DFT results

formula  space group  theory  alloy formation enthalpy from the I222 parent compounds SrAg₂AlSe₄ and SrLi₂AlSe₄ [meV per atom]
Al₂AgLi₃Sr₂Se₈  P2  PBEsol  -30.04